compound, symmetry, case, theory, remark, result
TaNbSi, Fmmm, -, r2SCAN meta-GGA, -, lattice constant a 5.077 Å; lattice constant b 8.733 Å; lattice constant c 8.744 Å
AlZrTaO6, P42nm, "(100) surface plane, 7.0 Å film", DFT (PBEsol), -, electron affinity 4.54 eV
Sr4MgZn3, I4/mmm, -, r2SCAN meta-GGA, -, lattice constant a 7.917 Å; lattice constant c 15.79 Å; density 3.832 g/cm³; mean distance to the nearest neighbour 3.390 Å; mean distance from Sr to its 14 nearest neighbours 3.654 Å
Zr5Fe4Rh, P4/mmm, -, r2SCAN meta-GGA, -, net magnetic moment 0.32 μB per atom
Sc3RhAl3Si2, P-62m, "Zn substituting for Al, 1 in 9", r2SCAN meta-GGA, -, density of states within about 0.4 eV of the Fermi level 0.302 states/eV per atom
magnesium ditantalate, P42/mnm, "Sn incorporated on the Ta sublattice (SnTa), 1 in 8", DFT-LDA, doubtful: it includes the strain energy of another functional's geometry, substitution energy 6.94 eV
RbLiTe, P4/nmm, -, AK13, -, theoretical band gap 4.97 eV
Rb2RhCo2S4, Fmmm, "(110) surface plane, 9.8 Å film", r2SCAN meta-GGA, -, ionization potential 3.82 eV
Tb2BiO2, I4/mmm, "(101) surface plane, 3.7 Å film", BEEF-vdW, -, net magnetic moment 2.40 μB per atom
Ca2AlGeAs, P-1, "Si substituting for As, 1 in 6", AM05, -, theoretical gap between filled and empty levels 0.000 eV
TaVGe, P-62m, -, BLYP, doubtful: it includes the strain energy of another functional's geometry, formation energy -0.13 eV per atom
B11 TiAg, P4/nmm, "Hf incorporated on the Ti sublattice (HfTi), 1 in 16", HSE06 hybrid DFT, -, density of states within about 0.4 eV of the Fermi level 0.316 states/eV per atom